Calculated properties

DFT-r2SCAN gives KAgPdF6 (space group P312) an average volume per atom of 17.4 Å3/atom.
DFT-r2SCAN predicts that Ba2Au5In3 (space group Ibam) has an average volume per atom of 25.8 Å3/atom.
DFT-r2SCAN predicts that CaCoPdGe2 (space group I-4m2) has an average volume per atom of 17.7 Å3/atom.
DFT-r2SCAN predicts that tetragonal Zn$_9$Cu$_2$Sr (space group I4$_1$/amd, tetragonal) has an average volume per atom of 15.4 Å3/atom.